Simulation summary

With r2SCAN+rVV10, we obtain for H2SeO4 (P212121) an electrons per atom (filled shells, H 1s) of 0.4, a band centre from the valence band top (filled shells, H 1s) of -7.12 eV, an electrons per atom (filled shells, Se 4p) of 1.5, a band centre from the valence band top (filled shells, Se 4p) of -5.48 eV, an electrons per atom (filled shells, O 2p) of 4.8 and a band centre from the valence band top (filled shells, O 2p) of -2.37 eV.
Calculations on Mg2HfAl5 (I4/mmm) with r2SCAN yield a states at the Fermi level per eV per atom of its element (Hf 5d) of 0.57 and a states at the Fermi level per eV per atom of its element (Al 3p) of 0.25.
Calculations on Tl2SrPu3O12 (C2/m) with r2SCAN yield an electron density of states mass of 10 m_e, an effective density of conduction states at 300 K of 8.4e+20 per cm³, a distance to the next conduction band of its spin of 0.00 eV, a hole mass of 8.1 m_e, a hole density of states mass of 6.2 m_e and an effective density of valence states at 300 K of 3.9e+20 per cm³.
Calculations on InNbO4 (No. 13) with r2SCAN yield an electron mass (at 27° from a) of 1.2 m_e, an electron mass (at 27° from the normal to the ab plane) of 1.7 m_e and an electron mass (along b) of 2.1 m_e.
Calculations on Cu2HgSnSe3S (No. 8) with r2SCAN yield a mean Bader charge (Cu) of 0.46 e, a mean Bader charge (Hg) of 0.44 e, a mean Bader charge (Sn) of 1.27 e, a mean Bader charge (Se) of -0.62 e and a mean Bader charge (S) of -0.79 e.
With r2SCAN, we obtain for Sc4Fe2Ga5 (No. 10) a resistivity times mean free path along worst axis of 29.7 ×10⁻¹⁶ Ω m².
With r2SCAN, we obtain for Np-237 Mossbauer data on TlFeNpO6 (No. 163) an isomer shift against NpAl2 (Np) of -61 mm/s.
Calculations on TiNb2Pt (No. 131) with r2SCAN yield an energy of formation of -0.6 eV per atom.
With r2SCAN, we obtain for Ag2HgIrF8 (No. 10) an electrons per atom (filled shells, F 2p) of 5.6 and a band centre from the valence band top (filled shells, F 2p) of -4.91 eV.
Calculations on ZrAgSn (No. 62) with r2SCAN yield an interband ε2 (3 eV) of 16 and an interband ε2 (5 eV) of 10.
Calculations on C14H16N2O2 (C2/c) with r2SCAN+rVV10 yield a quadrupole coupling size (N) of 4.29 MHz and a highest NQR line (N) of 3.45 MHz.
Calculations on Mg4Zn3 (P6/mmm) with r2SCAN yield a mean Bader charge (Zn) of -1.03 e.
Calculations on Sr3Ga2Sn4 (No. 12) with r2SCAN yield an electrons per atom (filled shells, Sn 5p) of 3.2 and a band centre from the Fermi level (filled shells, Sn 5p) of -2.37 eV.
Calculations on Sc2TiZn3 (No. 123) with r2SCAN yield a bulk modulus of 91 GPa.
Calculations on Sr2PtGa10 (No. 139) with r2SCAN yield a mean Bader basin volume (Sr) of 19.1 Å³, a mean Bader basin volume (Pt) of 23.8 Å³ and a mean Bader basin volume (Ga) of 19.8 Å³.
Calculations on AgGa(SeO3)2 (No. 62) with r2SCAN yield a volume of 13 Å³ per atom.